Calculated properties

Compound & Space group & Case & Method & q_Bader(Y) for one atom 5.1 Å from the defect center [e] & q_Bader(Y) for one atom 5.4 Å from the defect center [e] \\
\hline
cubic Y2O3 & Ia-3 & Ge on Y's site next to Ge on Y's site, charge 0, on the Y site with 6 O at 2.25 to 2.33 Å and the Y site with 6 O at 2.28 Å & r²SCAN & 2.20 & 2.21 \\